| Formula | Symmetry | System | Method | Remark | Magnetic moment per atom [μ_B/atom] |
|---|---|---|---|---|---|
| rhombohedral TiBiFe2O6 | R3 | 3 GPa | hybrid DFT (HSE06) | - | 0.1 |
| hexagonal NiAg | P-6m2 | - | DFT (r2SCAN) | doubtful | 0.3 |
| SrCa2V2O8 | R-3m | - | DFT (r2SCAN) | - | 0.0 |
| hexagonal PdCo2IrGe2 | P-6m2 | - | DFT (PBEsol) | - | 0.4 |